Computed values

Cu4Au3Al2 (space group P-1)
functional: r2SCAN
elastic constant (C45): -1.7 GPa
elastic constant (C46): 14.8 GPa
elastic constant (C56): 0.7 GPa

La2Rh2Al (space group C2/c)
functional: r2SCAN
elastic constant (C46): 4.9 GPa

Rb3K2TlF6 (space group C2/m)
functional: r2SCAN
elastic constant (C46): -3.8 GPa

BaFeRuO6 (space group P312)
functional: r²SCAN+U
elastic constant (C11): 176 GPa
elastic constant (C12): 105 GPa
elastic constant (C13): 41.0 GPa
elastic constant (C33): 79.0 GPa
elastic constant (C44): 23.3 GPa
elastic constant (C15): -16.7 GPa

Pd6PtAu (space group C2/m)
functional: r2SCAN
elastic constant (C46): 0.7 GPa

K2U3O8(TeO3)2 (space group P-1)
functional: r2SCAN
elastic constant (C11): 48.0 GPa
elastic constant (C12): 21.9 GPa
elastic constant (C13): 25.0 GPa
elastic constant (C22): 130 GPa
elastic constant (C23): 22.6 GPa
elastic constant (C33): 51.8 GPa

RuS (space group P4/nmm)
functional: r²SCAN+rVV10
elastic constant (C11): 191 GPa
elastic constant (C12): 167 GPa
elastic constant (C13): 30.2 GPa
elastic constant (C33): 36.4 GPa
elastic constant (C44): 13.5 GPa
elastic constant (C66): 159 GPa

V7Pt (space group I4/mmm)
functional: r2SCAN
elastic constant (C11): 309 GPa
elastic constant (C12): 192 GPa
elastic constant (C13): 149 GPa
elastic constant (C33): 359 GPa
elastic constant (C44): 68.2 GPa
elastic constant (C66): 112 GPa